First-principles data

Compound  Symmetry  Case  Method  Result
tetragonal PaMnFeP$_2$  I-4m2  57Fe Mössbauer spectrum  DFT (r2SCAN)  Fe IS vs. α-Fe 0.16 mm/s; quadrupole splitting ΔE$_Q$ of Fe -0.37 mm/s; iron electric field gradient (V$_{zz}$) -2.25 ×10²¹ V/m²; asymmetry parameter of the electric field gradient at Fe 0.00
Li4FeO(PO4)2  C2/m  57Fe Mössbauer spectrum  DFT (r2SCAN)  Fe IS vs. α-Fe 0.10 mm/s; quadrupole splitting ΔE$_Q$ of Fe 0.49 mm/s; iron electric field gradient (V$_{zz}$) 2.65 ×10²¹ V/m²; asymmetry parameter of the electric field gradient at Fe 0.87; Fe spin moment (atomic sphere) 3.15 μB
orthorhombic Hf$_6$FePt$_2$  Amm2  57Fe Mössbauer spectrum  DFT (r2SCAN)  Fe IS vs. α-Fe -0.59 mm/s; quadrupole splitting ΔE$_Q$ of Fe 0.89 mm/s; iron electric field gradient (V$_{zz}$) 4.94 ×10²¹ V/m²; asymmetry parameter of the electric field gradient at Fe 0.70
CrFeB  Pnma  57Fe Mössbauer spectrum  DFT (r2SCAN)  Fe IS vs. α-Fe -0.14 mm/s; quadrupole splitting ΔE$_Q$ of Fe 0.27 mm/s; iron electric field gradient (V$_{zz}$) 1.58 ×10²¹ V/m²; asymmetry parameter of the electric field gradient at Fe 0.50; Fe spin moment (atomic sphere) 1.98 μB